Crystal, System, Functional, Remark, Result
gaseous TeCl(OtBu), name: (tert-butoxo)chlorotellurium, ωB97M-V//ωB97X-D3(BJ), -, "ΔE_relax (cation, neutral geometry → cation geometry) -0.16 eV; energy change of the anion on relaxation from the neutral geometry -1.47 eV"
gaseous Co(CO)2(NO)(py), name: dicarbonyl(nitrosyl)(pyridine)cobalt, ωB97M-V//ωB97X-D3(BJ), spin-contaminated, "ΔE_relax (cation, neutral geometry → cation geometry) -0.55 eV; energy change on geometry relaxation after vertical electron attachment to the neutral (anion breaks into loosely associated fragments) -0.66 eV"
gaseous Hf(CF3)(NMe2)3, name: tris(dimethylamido)(trifluoromethyl)hafnium, ωB97M-V//ωB97X-D3(BJ), -, cation relaxation energy (E_rearranged − E_neutral geometry) -2.39 eV
gaseous NbCl4(NHtBu), name: (tert-butylamido)tetrachloroniobium, ωB97M-V//ωB97X-D3(BJ), the ion is at best metastable, "ΔE_relax (cation, neutral geometry → cation geometry) -1.29 eV"
gaseous PMe2(NiPr2), name: (diisopropylamino)dimethylphosphine, ωB97M-V//ωB97X-D3(BJ), -, "ΔE_relax (cation, neutral geometry → cation geometry) -0.77 eV"
gaseous Te(NHMe)(NEtMe), name: (ethylmethylamido)(methylamido)tellurium, ωB97M-V//ωB97X-D3(BJ), the ion is at best metastable, "ΔE_relax (cation, neutral geometry → cation geometry) -0.84 eV"
gaseous AsCl2(hmds), name: (bis(trimethylsilyl)amino)dichloroarsine, ωB97M-V//ωB97X-D3(BJ), -, "ΔE_relax (cation, neutral geometry → cation geometry) -0.60 eV"